First-principles data

| Crystal | Symmetry | Theory | Electronic DOS at the Fermi energy [per eV per atom] |
|---|---|---|---|
| Sc2Rh5Ir | Pbam | r2SCAN | 0.88 |